Bi$_2$Y$_6$As$_3$Te (C2/m) | r2SCAN+rVV10 | daylight transmission at 10 nm thickness: 41 % | hyperbolic spectral bandwidth Δ(ħω): 0.00 eV | average imaginary part of the interband relative permittivity (800–2500 nm): 3.9
Zn$_2$Ni$_3$ (R$\bar{3}$m) | DFT (r2SCAN) | DOS at the Fermi level: 0.65 per eV per atom
TiZr$_2$HfN (P4/mmm) | DFT (r2SCAN) | modulus of the zirconium nuclear quadrupole coupling e²Qq/h: 52.2 MHz | maximum zirconium nuclear quadrupole resonance (NQR) frequency: 15.5 MHz | principal EFG component V$_{zz}$ at the Ti site: -8.53 ×10²¹ V/m² | EFG asymmetry parameter η at the Ti site: 0.00 | modulus of the titanium nuclear quadrupole coupling e²Qq/h: 51.0 MHz | maximum titanium nuclear quadrupole resonance (NQR) frequency: 10.9 MHz
Zr$_7$Te (Fm$\bar{3}$m) | DFT (r2SCAN) | density of states at the Fermi energy including spin-orbit interaction: 0.98 per eV per atom
Ga$_7$Co$_5$Y (Imm2) | DFT (r2SCAN) | DOS at the Fermi level: 0.44 per eV per atom
C3H14AgClN6OS3 (P-1) | r2SCAN+rVV10 | energy spacing of the two uppermost valence bands: 0.17 eV
ordered LaIn$_{0.8}$Al$_{0.2}$ (P4/mmm) | DFT (r2SCAN) | hyperbolic spectral bandwidth Δ(ħω): 0.00 eV | average imaginary part of the interband relative permittivity (800–2500 nm): 40
Ca2MgZnBi4 (I-4m2) | r2SCAN+rVV10 | mean Bader basin volume V$_{Bader}$ of Ca: 15.7 Å3 | mean Bader basin volume V$_{Bader}$ of Mg: 7.3 Å3 | mean Bader basin volume V$_{Bader}$ of Zn: 21.4 Å3 | mean Bader basin volume V$_{Bader}$ of Bi: 41.5 Å3
IrCo$_3$Sc$_2$ (R$\bar{3}$m) | DFT (r2SCAN) | unscreened Drude plasma frequency ħω_p: 3.59 eV | lowest principal unscreened plasma frequency: 3.48 eV | first (lowest) plasmon energy: 10.49 eV | −ε′/ε″ (633 nm): 0.09 | solar-weighted absorptance of an optically thick sample: 38 % | daylight transmission at 10 nm thickness: 18 %
lead sulfide (I4/mmm) | r2SCAN shifted to the HSE06 gap+SOC | calculated excess of the optical onset over the energy gap: 0.60 eV | absorption threshold for vertical transitions at α = 10 μm⁻¹: 1.76 eV | direct optical absorption coefficient α at λ = 589 nm: 14 per μm | theoretical maximum power conversion efficiency of a 0.5 μm thick solar cell from direct absorption: 16.4 %
NiSr$_3$P$_2$ (Pnma) | hybrid DFT (HSE06) | calculated band gap: 0.56 eV
Sc$_3$Mg$_4$S$_8$ (C2/m) | DFT (r2SCAN) | Sc-3d N(E$_F$) per eV per Sc atom: 0.81 | S-3p N(E$_F$) per eV per S atom: 0.020
Rb2NbBr4Cl2 (I4/mmm) | r2SCAN+rVV10 | average volume per atom: 30.8 Å³/atom
In$_5$ZnSr$_6$ (Cmmm) | DFT (r2SCAN) | ratio of absorption cross-section to particle volume for a small sphere suspended in water at wavelengths of 400 to 700 nm: 29 μm²/μm³ | ratio of absorption cross-section to particle volume for a small sphere suspended in water at wavelengths of 700 to 1350 nm: 7.1 μm²/μm³
CuK$_2$As (Cmcm) | r2SCAN+rVV10 | m$_h$* (∥ c): 2.3 m₀ | hole effective mass along the b axis: 2.6 m₀ | hole effective mass along a: 3.9 m₀
Zr$_2$Y (Cmcm) | DFT (r2SCAN) | DOS at the Fermi level: 0.94 per eV per atom